Computed values

HfO2(-111) (monoclinic, hydroxylated, 2.3 terminal OH + 2.3 bridging OH + 2.3 H2O per nm²), surface Hf atom (bonded to 6 O, and to Cl of the adsorbate; 1.9 Å below the adsorbate-free surface's top heavy atom; one of 2 alike) beside reacted Si2Cl6 (split into Cl4Si2 (on O) and 2 × Cl (on Hf)), coverage 0.76 per nm² by r2SCAN+rVV10 (remark: other products may be lower) → shortest bond length Hf-O 2.08 Å, longest bond length Hf-O 2.20 Å, bond length Hf-Cl (to the adsorbate) 2.56 Å